DFT results

BiSb7Te12 (C2/m), Sn on Sb's site; the study of a defect (r2SCAN+rVV10, against HSE06's band edges); defect formation energy (DFE) with E_F at the center of the band gap, under defect-favoring growth conditions: -0.20 eV
CaIrO3-type MgGeO3, Na(Mg); the study of a defect (r2SCAN, against HSE06's band edges, with one trapped carrier's self-interaction removed); defect formation energy (DFE) with E_F at the center of the band gap, under defect-favoring growth conditions: 0.34 eV; mid-gap defect formation energy minimised over sites and allowed chemical potentials: 0.34 eV
ordered Sn0.5Ge0.5Te (Pm), Co(i); the study of a defect (r2SCAN+rVV10, against HSE06's band edges); defect formation energy (DFE) with E_F at the center of the band gap, under defect-favoring growth conditions: 1.62 eV; interstitial formation energy at mid-gap (elemental reference): 1.16 eV
La2MgGeO6 (R-3), O vacancy; the study of a defect (r2SCAN, against HSE06's band edges); defect formation energy (DFE) with E_F at the center of the band gap, under defect-favoring growth conditions: 1.57 eV
As4 Be1 Si2 Zn1 (I-4), Cu(Zn); the study of a defect (r2SCAN, against HSE06's band edges); defect formation energy (DFE) with E_F at the center of the band gap, under defect-favoring growth conditions: 0.01 eV; mid-gap defect formation energy minimised over sites and allowed chemical potentials: 0.01 eV
B9 Mg1 N1 (R-3m), Fe(B); the study of a defect (r2SCAN, against HSE06's band edges); defect formation energy (DFE) with E_F at the center of the band gap, under defect-favoring growth conditions: 4.69 eV; mid-gap defect formation energy minimised over sites and allowed chemical potentials: 4.69 eV
B1 ZnO, Au(i); the study of a defect (r2SCAN, against HSE06's band edges); defect formation energy (DFE) with E_F at the center of the band gap, under defect-favoring growth conditions: 5.65 eV; interstitial formation energy at mid-gap (elemental reference): 5.65 eV
Cd1 P1 Sb1 Sn1 (Cc), Si(Sb); the study of a defect (r2SCAN+rVV10, against HSE06's band edges); defect formation energy (DFE) with E_F at the center of the band gap, under defect-favoring growth conditions: 1.45 eV
Ag2 Ge1 Te4 Zn1 (I-4), In(Ge); the study of a defect (r2SCAN+rVV10, against HSE06's band edges); defect formation energy (DFE) with E_F at the center of the band gap, under defect-favoring growth conditions: 0.33 eV
Bi2 Mg1 O5 (Pbca), Cu(Mg); the study of a defect (r2SCAN, against HSE06's band edges); defect formation energy (DFE) with E_F at the center of the band gap, under defect-favoring growth conditions: 0.40 eV
Ag2 Hg1 Si1 Te4 (I-42m), Ni(i); the study of a defect (r2SCAN, against HSE06's band edges); defect formation energy (DFE) with E_F at the center of the band gap, under defect-favoring growth conditions: 1.58 eV; interstitial formation energy at mid-gap (elemental reference): 0.91 eV
Cs3 N3 Re1 (P21/c), H(i); the study of a defect (r2SCAN, against HSE06's band edges); defect formation energy (DFE) with E_F at the center of the band gap, under defect-favoring growth conditions: 1.00 eV; formation energy of H_i⁺ at the VBM: 0.07 eV
Sr2AuP (P21/m), W on P's site; the study of a defect (r2SCAN+rVV10, against HSE06's band edges); defect formation energy (DFE) with E_F at the center of the band gap, under defect-favoring growth conditions: 5.26 eV
Bi1 O3 Sc1 (C2/c), Na(i); the study of a defect (r2SCAN, against HSE06's band edges); defect formation energy (DFE) with E_F at the center of the band gap, under defect-favoring growth conditions: 1.43 eV; interstitial formation energy at mid-gap (elemental reference): -0.31 eV
SrSbSe2F (P4/nmm), Cl on Se's site; the study of a defect (r2SCAN+rVV10, against HSE06's band edges); defect formation energy (DFE) with E_F at the center of the band gap, under defect-favoring growth conditions: -0.63 eV
ordered Ga0.75Al0.25P (I-42m), Si(P); the study of a defect (r2SCAN, against HSE06's band edges); defect formation energy (DFE) with E_F at the center of the band gap, under defect-favoring growth conditions: 0.77 eV
Ba7 O24 Sr1 Ti8 (I4mm), Na(i); the study of a defect (r2SCAN, against HSE06's band edges); defect formation energy (DFE) with E_F at the center of the band gap, under defect-favoring growth conditions: 0.98 eV; interstitial formation energy at mid-gap (elemental reference): 0.98 eV
Bi7 O18 Ta3 (P1), Zn(i); the study of a defect (r2SCAN, against HSE06's band edges); defect formation energy (DFE) with E_F at the center of the band gap, under defect-favoring growth conditions: 0.94 eV; interstitial formation energy at mid-gap (elemental reference): -0.17 eV
Y2ScN3 (P-3m1), interstitial Co; the study of a defect (r2SCAN, against HSE06's band edges); defect formation energy (DFE) with E_F at the center of the band gap, under defect-favoring growth conditions: 2.81 eV; interstitial formation energy at mid-gap (elemental reference): 2.81 eV
O3 Sn1 Zr1 (R-3), H(i); the study of a defect (r2SCAN+rVV10, against HSE06's band edges); defect formation energy (DFE) with E_F at the center of the band gap, under defect-favoring growth conditions: 1.42 eV
B1 Ba1 F2 Ga1 O3 (P63/m), Ni(B); the study of a defect (r2SCAN, against HSE06's band edges); defect formation energy (DFE) with E_F at the center of the band gap, under defect-favoring growth conditions: 3.11 eV
Al2 Ge1 Te1 (I-42d), Bi(Te); the study of a defect (r2SCAN+rVV10, against HSE06's band edges); defect formation energy (DFE) with E_F at the center of the band gap, under defect-favoring growth conditions: 0.45 eV
Cu2GaAlS4 (I-4), interstitial Fe; the study of a defect (r2SCAN, against HSE06's band edges); defect formation energy (DFE) with E_F at the center of the band gap, under defect-favoring growth conditions: 2.60 eV; interstitial formation energy at mid-gap (elemental reference): 2.60 eV
O7 P2 Si1 (P63/m), Cl(i); the study of a defect (r2SCAN, against HSE06's band edges); defect formation energy (DFE) with E_F at the center of the band gap, under defect-favoring growth conditions: 2.70 eV; interstitial formation energy at mid-gap (elemental reference): 1.50 eV
Ag1 In1 Se3 Zn1 (Cm), Fe(i); the study of a defect (r2SCAN+rVV10, against HSE06's band edges); defect formation energy (DFE) with E_F at the center of the band gap, under defect-favoring growth conditions: 2.19 eV; interstitial formation energy at mid-gap (elemental reference): 1.91 eV
Ge4 Se9 (Pca21), Y(Ge); the study of a defect (r2SCAN+rVV10, against HSE06's band edges); defect formation energy (DFE) with E_F at the center of the band gap, under defect-favoring growth conditions: 1.47 eV
Ag2 Cd1 S1 Se3 Si1 (Cm), Ga(Si); the study of a defect (r2SCAN+rVV10, against HSE06's band edges); defect formation energy (DFE) with E_F at the center of the band gap, under defect-favoring growth conditions: 0.12 eV
ordered Ge0.1875Si0.8125 (P1), B(Si); the study of a defect (r2SCAN, against HSE06's band edges); defect formation energy (DFE) with E_F at the center of the band gap, under defect-favoring growth conditions: 0.69 eV
GaGe2Sb (I-42d), interstitial Cl; the study of a defect (r2SCAN+rVV10, against HSE06's band edges); defect formation energy (DFE) with E_F at the center of the band gap, under defect-favoring growth conditions: 2.22 eV; interstitial formation energy at mid-gap (elemental reference): 0.54 eV
Cd5SeS4 (R3m), Ag on Cd's site; the study of a defect (r2SCAN+rVV10, against HSE06's band edges, with one trapped carrier's self-interaction removed); defect formation energy (DFE) with E_F at the center of the band gap, under defect-favoring growth conditions: 0.66 eV
Ge2As2Se5 (P-3m1), Li on Ge's site; the study of a defect (r2SCAN+rVV10, against HSE06's band edges); defect formation energy (DFE) with E_F at the center of the band gap, under defect-favoring growth conditions: -0.74 eV; mid-gap defect formation energy minimised over sites and allowed chemical potentials: -0.74 eV
O24 Pb8 Ti3 Zr5 (Pm), Li(Pb); the study of a defect (r2SCAN, against HSE06's band edges); defect formation energy (DFE) with E_F at the center of the band gap, under defect-favoring growth conditions: 0.47 eV